Calculated properties

Formula	Space group	System	Functional	Mean nearest-neighbour distance [Å]	⟨d⟩ from the C site to its 6 NNs [Å]
CNbTa	P3m1	lattice parameters set to TaNbN values	DFT-PBEsol	2.163	2.164